LDA run on MoSSe (S-Mo-Se upward) atop MoSSe (Se-Mo-S upward), AbA AbA stacked, biaxial strain ε = +4%, site order: bottom to top, uppercase = anion (remark: not checked against measurements; rough, as the gap is nearly or fully closed) finished: energy relative to AbA BcB stacking = 90.45 meV per unit cell, interlayer spacing between the facing atomic planes = 3.604 Å